Simulation summary

## SrIn2P2 [P6_3/mmc], temperature: 300
Boltzmann equation in PET-MAD, on a structure that the potential relaxed and DFT didn't results
mean LTC at 300 K (phonon Boltzmann equation, machine-learned force field): 6.61 W/m·K
BTE-calculated κ_latt in the direction of easiest heat flow at 300 K (ML interatomic potential): 7.27 W/m·K
MLIP-BTE phonon thermal conductivity at 300 K, minimised over all directions: 5.30 W/m·K
highest-to-lowest directional ratio of lattice thermal conductivity κ_l at 300 K obtained by solving the BTE with a machine learning potential (MLP): 1.37
Tr(κ_L)/3 of the isotope-pure crystal at 300 K from the phonon Boltzmann equation with an ML interatomic potential: 6.64 W/m·K
average fractional linewidth Γ/ω at T = 300 K from the phonon BTE with an ML potential: 1.23 %

## InGeTe [R-3m], temperature: 300
Boltzmann equation in PET-MAD, on a structure that the potential relaxed and DFT didn't results
remark: without scattering by electrons
mean LTC at 300 K (phonon Boltzmann equation, machine-learned force field): 8.72 W/m·K
BTE-calculated κ_latt in the direction of easiest heat flow at 300 K (ML interatomic potential): 12.58 W/m·K
MLIP-BTE phonon thermal conductivity at 300 K, minimised over all directions: 1.00 W/m·K
highest-to-lowest directional ratio of lattice thermal conductivity κ_l at 300 K obtained by solving the BTE with a machine learning potential (MLP): 12.55
Tr(κ_L)/3 of the isotope-pure crystal at 300 K from the phonon Boltzmann equation with an ML interatomic potential: 9.17 W/m·K
aa component of the lattice thermal conductivity tensor at 300 K (phonon Boltzmann equation, ML interatomic potential): 12.58 W/m·K

## MgNiO2 [R-3m], temperature: 300
Boltzmann equation in PET-OMat, on a structure that the potential relaxed and DFT didn't results
remark: without scattering by spins
mean LTC at 300 K (phonon Boltzmann equation, machine-learned force field): 21.17 W/m·K
BTE-calculated κ_latt in the direction of easiest heat flow at 300 K (ML interatomic potential): 22.28 W/m·K
MLIP-BTE phonon thermal conductivity at 300 K, minimised over all directions: 18.95 W/m·K
highest-to-lowest directional ratio of lattice thermal conductivity κ_l at 300 K obtained by solving the BTE with a machine learning potential (MLP): 1.18
Tr(κ_L)/3 of the isotope-pure crystal at 300 K from the phonon Boltzmann equation with an ML interatomic potential: 22.19 W/m·K
aa component of the lattice thermal conductivity tensor at 300 K (phonon Boltzmann equation, ML interatomic potential): 22.28 W/m·K

## Pt2GeP2S [Pm], temperature: 300
Boltzmann equation in PET-MAD, on a structure that the potential relaxed and DFT didn't results
mean LTC at 300 K (phonon Boltzmann equation, machine-learned force field): 34.81 W/m·K
BTE-calculated κ_latt in the direction of easiest heat flow at 300 K (ML interatomic potential): 40.93 W/m·K
MLIP-BTE phonon thermal conductivity at 300 K, minimised over all directions: 30.16 W/m·K
highest-to-lowest directional ratio of lattice thermal conductivity κ_l at 300 K obtained by solving the BTE with a machine learning potential (MLP): 1.36
Tr(κ_L)/3 of the isotope-pure crystal at 300 K from the phonon Boltzmann equation with an ML interatomic potential: 35.92 W/m·K
average fractional linewidth Γ/ω at T = 300 K from the phonon BTE with an ML potential: 0.33 %

## yttrium borate [C2/c], temperature: 300, grain: 20
Boltzmann equation in PET-MAD, on a structure that the potential relaxed and DFT didn't results
mean LTC at 300 K (phonon Boltzmann equation, machine-learned force field): 6.40 W/m·K
BTE-calculated κ_latt in the direction of easiest heat flow at 300 K (ML interatomic potential): 7.31 W/m·K
MLIP-BTE phonon thermal conductivity at 300 K, minimised over all directions: 5.80 W/m·K
highest-to-lowest directional ratio of lattice thermal conductivity κ_l at 300 K obtained by solving the BTE with a machine learning potential (MLP): 1.26
Tr(κ_L)/3 of the isotope-pure crystal at 300 K from the phonon Boltzmann equation with an ML interatomic potential: 6.42 W/m·K
average fractional linewidth Γ/ω at T = 300 K from the phonon BTE with an ML potential: 1.70 %

## BaLa4Si3O13 [P63], temperature: 300
Boltzmann equation in PET-MAD, on a structure that the potential relaxed and DFT didn't results
mean LTC at 300 K (phonon Boltzmann equation, machine-learned force field): 1.32 W/m·K
BTE-calculated κ_latt in the direction of easiest heat flow at 300 K (ML interatomic potential): 1.55 W/m·K
MLIP-BTE phonon thermal conductivity at 300 K, minimised over all directions: 1.20 W/m·K
highest-to-lowest directional ratio of lattice thermal conductivity κ_l at 300 K obtained by solving the BTE with a machine learning potential (MLP): 1.29
Tr(κ_L)/3 of the isotope-pure crystal at 300 K from the phonon Boltzmann equation with an ML interatomic potential: 1.32 W/m·K
average fractional linewidth Γ/ω at T = 300 K from the phonon BTE with an ML potential: 3.18 %

## NaGaSi7P2 [P2_1/m], temperature: 300
Boltzmann equation in PET-MAD, on a structure that the potential relaxed and DFT didn't results
mean LTC at 300 K (phonon Boltzmann equation, machine-learned force field): 8.04 W/m·K
BTE-calculated κ_latt in the direction of easiest heat flow at 300 K (ML interatomic potential): 12.56 W/m·K
MLIP-BTE phonon thermal conductivity at 300 K, minimised over all directions: 2.26 W/m·K
highest-to-lowest directional ratio of lattice thermal conductivity κ_l at 300 K obtained by solving the BTE with a machine learning potential (MLP): 5.55
Tr(κ_L)/3 of the isotope-pure crystal at 300 K from the phonon Boltzmann equation with an ML interatomic potential: 8.23 W/m·K
average fractional linewidth Γ/ω at T = 300 K from the phonon BTE with an ML potential: 0.85 %

## RbKHfTaON3 [Pbca], temperature: 300
Boltzmann equation in PET-MAD, on a structure that the potential relaxed and DFT didn't results
mean LTC at 300 K (phonon Boltzmann equation, machine-learned force field): 1.01 W/m·K
BTE-calculated κ_latt in the direction of easiest heat flow at 300 K (ML interatomic potential): 1.10 W/m·K
MLIP-BTE phonon thermal conductivity at 300 K, minimised over all directions: 0.94 W/m·K
highest-to-lowest directional ratio of lattice thermal conductivity κ_l at 300 K obtained by solving the BTE with a machine learning potential (MLP): 1.17
Tr(κ_L)/3 of the isotope-pure crystal at 300 K from the phonon Boltzmann equation with an ML interatomic potential: 1.01 W/m·K
average fractional linewidth Γ/ω at T = 300 K from the phonon BTE with an ML potential: 5.60 %

## CuAu2TaTeSe3 [Cm], temperature: 300
Boltzmann equation in PET-MAD, on a structure that the potential relaxed and DFT didn't results
mean LTC at 300 K (phonon Boltzmann equation, machine-learned force field): 0.99 W/m·K
Tr(κ_L)/3 of the isotope-pure crystal at 300 K from the phonon Boltzmann equation with an ML interatomic potential: 1.00 W/m·K
average fractional linewidth Γ/ω at T = 300 K from the phonon BTE with an ML potential: 5.07 %
relative coherence contribution to the lattice thermal conductivity at 300 K (BTE, machine-learned potential): 7.28 %
MLIP-BTE ratio of four-phonon to total scattering for heat-conducting modes at T = 300 K: 28.9 %
κ-weighted median phonon MFP (MLIP, BTE, 300 K): 62.3 nm

## AuAlO2 [P6_3/mmc], temperature: 300
Boltzmann equation in PET-MAD, on a structure that the potential relaxed and DFT didn't results
mean LTC at 300 K (phonon Boltzmann equation, machine-learned force field): 44.50 W/m·K
BTE-calculated κ_latt in the direction of easiest heat flow at 300 K (ML interatomic potential): 45.21 W/m·K
MLIP-BTE phonon thermal conductivity at 300 K, minimised over all directions: 43.07 W/m·K
highest-to-lowest directional ratio of lattice thermal conductivity κ_l at 300 K obtained by solving the BTE with a machine learning potential (MLP): 1.05
Tr(κ_L)/3 of the isotope-pure crystal at 300 K from the phonon Boltzmann equation with an ML interatomic potential: 44.53 W/m·K
average fractional linewidth Γ/ω at T = 300 K from the phonon BTE with an ML potential: 0.75 %

## TlSrMg3V3O12 [C2/c], temperature: 300
Boltzmann equation in PET-MAD, on a structure that the potential relaxed and DFT didn't results
mean LTC at 300 K (phonon Boltzmann equation, machine-learned force field): 1.57 W/m·K
BTE-calculated κ_latt in the direction of easiest heat flow at 300 K (ML interatomic potential): 2.00 W/m·K
MLIP-BTE phonon thermal conductivity at 300 K, minimised over all directions: 1.23 W/m·K
highest-to-lowest directional ratio of lattice thermal conductivity κ_l at 300 K obtained by solving the BTE with a machine learning potential (MLP): 1.63
Tr(κ_L)/3 of the isotope-pure crystal at 300 K from the phonon Boltzmann equation with an ML interatomic potential: 1.58 W/m·K
average fractional linewidth Γ/ω at T = 300 K from the phonon BTE with an ML potential: 3.08 %

## CsCuO [I4/mmm], temperature: 300
Boltzmann equation in PET-MAD, on a structure that the potential relaxed and DFT didn't results
mean LTC at 300 K (phonon Boltzmann equation, machine-learned force field): 1.20 W/m·K
BTE-calculated κ_latt in the direction of easiest heat flow at 300 K (ML interatomic potential): 1.41 W/m·K
MLIP-BTE phonon thermal conductivity at 300 K, minimised over all directions: 1.09 W/m·K
highest-to-lowest directional ratio of lattice thermal conductivity κ_l at 300 K obtained by solving the BTE with a machine learning potential (MLP): 1.29
Tr(κ_L)/3 of the isotope-pure crystal at 300 K from the phonon Boltzmann equation with an ML interatomic potential: 1.20 W/m·K
average fractional linewidth Γ/ω at T = 300 K from the phonon BTE with an ML potential: 4.60 %

## Mg2SeS [R-3m], temperature: 300
Boltzmann equation in PET-MAD, on a structure that the potential relaxed and DFT didn't results
mean LTC at 300 K (phonon Boltzmann equation, machine-learned force field): 5.10 W/m·K
BTE-calculated κ_latt in the direction of easiest heat flow at 300 K (ML interatomic potential): 5.16 W/m·K
MLIP-BTE phonon thermal conductivity at 300 K, minimised over all directions: 5.07 W/m·K
highest-to-lowest directional ratio of lattice thermal conductivity κ_l at 300 K obtained by solving the BTE with a machine learning potential (MLP): 1.02
Tr(κ_L)/3 of the isotope-pure crystal at 300 K from the phonon Boltzmann equation with an ML interatomic potential: 5.24 W/m·K
average fractional linewidth Γ/ω at T = 300 K from the phonon BTE with an ML potential: 2.34 %

## Sc3RhO6 [R-3], temperature: 300
Boltzmann equation in PET-MAD, on a structure that the potential relaxed and DFT didn't results
mean LTC at 300 K (phonon Boltzmann equation, machine-learned force field): 16.24 W/m·K
BTE-calculated κ_latt in the direction of easiest heat flow at 300 K (ML interatomic potential): 16.58 W/m·K
MLIP-BTE phonon thermal conductivity at 300 K, minimised over all directions: 15.55 W/m·K
highest-to-lowest directional ratio of lattice thermal conductivity κ_l at 300 K obtained by solving the BTE with a machine learning potential (MLP): 1.07
Tr(κ_L)/3 of the isotope-pure crystal at 300 K from the phonon Boltzmann equation with an ML interatomic potential: 16.24 W/m·K
average fractional linewidth Γ/ω at T = 300 K from the phonon BTE with an ML potential: 1.00 %

## Cu2HgTiTe4 [P-42m], temperature: 300
Boltzmann equation in PET-MAD, on a structure that the potential relaxed and DFT didn't results
mean LTC at 300 K (phonon Boltzmann equation, machine-learned force field): 1.28 W/m·K
BTE-calculated κ_latt in the direction of easiest heat flow at 300 K (ML interatomic potential): 1.40 W/m·K
MLIP-BTE phonon thermal conductivity at 300 K, minimised over all directions: 1.05 W/m·K
highest-to-lowest directional ratio of lattice thermal conductivity κ_l at 300 K obtained by solving the BTE with a machine learning potential (MLP): 1.33
Tr(κ_L)/3 of the isotope-pure crystal at 300 K from the phonon Boltzmann equation with an ML interatomic potential: 1.30 W/m·K
average fractional linewidth Γ/ω at T = 300 K from the phonon BTE with an ML potential: 2.95 %

## CsNaSnTe3 [Pbca], temperature: 300
Boltzmann equation in PET-MAD, on a structure that the potential relaxed and DFT didn't results
mean LTC at 300 K (phonon Boltzmann equation, machine-learned force field): 0.21 W/m·K
BTE-calculated κ_latt in the direction of easiest heat flow at 300 K (ML interatomic potential): 0.26 W/m·K
MLIP-BTE phonon thermal conductivity at 300 K, minimised over all directions: 0.19 W/m·K
highest-to-lowest directional ratio of lattice thermal conductivity κ_l at 300 K obtained by solving the BTE with a machine learning potential (MLP): 1.42
Tr(κ_L)/3 of the isotope-pure crystal at 300 K from the phonon Boltzmann equation with an ML interatomic potential: 0.21 W/m·K
average fractional linewidth Γ/ω at T = 300 K from the phonon BTE with an ML potential: 7.95 %